Computed values

| formula | case | method | remark | lower limit of log10 of the uptake-rate ratio Cu(111)/SiO2 at 150 °C | lower limit of log10 of the uptake-rate ratio Cu(111)/SiO2 at 250 °C | lower limit of log10 of the uptake-rate ratio Cu(111)/SiO2 at 350 °C | upper limit of log10 of the uptake rate on Cu(111) over that on SiO2 at 150 °C | upper limit of log10 of the uptake rate on Cu(111) over that on SiO2 at 250 °C | upper limit of log10 of the uptake rate on Cu(111) over that on SiO2 at 350 °C |
|---|---|---|---|---|---|---|---|---|---|
| bare Cu(111) versus amorphous SiO2 with 4.1 OH per nm² | initial uptake of dichlorobis(cyclopentadienyl)hafnium with no inhibitor, precursor at 10 Pa | transition-state theory on r2SCAN+rVV10 (no better than guessing on published processes) | this method missed its lab check on sticking probabilities; first steps on ideal surfaces, not a film's selectivity; one patch of a glass that a learned potential made; the limits are for a further step that takes 1 s or no time; the reference surface relaxed to a lower form; the slab has a lower form; this approach missed its lab check on selectivity; uptake on Cu(111) may be too high; uptake on SiO2 may be too low | -3.1 | -2.4 | -1.7 | 2.0 | 3.0 | 3.4 |